Computed values

Sc6IrTe2 (P31m), P substituting for Te, 1 in 12 by PET-OMat-S (machine-learned potential) -> substitutional energy -0.38 eV
MgTiIrPt (I-4m2, no. 119), Pd on the Pt site, 1/8 substitution by PBEsol -> substitutional energy 0.55 eV
wurtzite gallium arsenide (P63mc, no. 186), Ag on the Ga site, 1/18 substitution by r2SCAN+rVV10 (remark: doubtful) -> substitutional energy 2.28 eV
wolframite-type indium tantalate, Lu on the Ta site, 1/4 substitution by PBEsol -> substitutional energy 4.07 eV
YRhGa (Pnma, no. 62), In on the Ga site, 1/8 substitution by r2SCAN+SOC (remark: doubtful: it includes the strain energy of another functional's geometry) -> substitutional energy 0.45 eV
MgSeO4 (Pnma), Ba substituting for Mg, 1 in 8 by r2SCAN+D3(BJ)-ATM (remark: doubtful: the cell isn't fully relaxed) -> substitutional energy 0.40 eV
Ti3Pt2Si3 (Cmcm, no. 63), Nb on the Ti site (15-fold site), 1/18 substitution by r2SCAN -> substitutional energy 0.33 eV
Ni9Ge2As (P4/mmm, no. 123), Bi on the Ge site, 1/8 substitution by r2SCAN+SOC -> substitutional energy 2.51 eV
2H-niobium diselenide, Sb on the Se site, 1/36 substitution by BEEF-vdW (remark: doubtful: it includes the strain energy of another functional's geometry) -> substitutional energy 1.80 eV
YCoGa (P31m, no. 157), In on the Ga site, 1/9 substitution by HSE06 (remark: doubtful: the cells may differ in a second way, such as a distortion that only some of them made, so their differences needn't come from the stated change) -> substitutional energy 0.18 eV
VRh6Al (P4/mmm, no. 123), Cu on the Rh site (site 2 of 2), 1/24 substitution by r2SCAN -> substitutional energy 0.46 eV
V3Te2 (I4/mmm), S substituting for Te, 1 in 10 by OFR2 (remark: doubtful: it includes the strain energy of another functional's geometry) -> substitutional energy -1.29 eV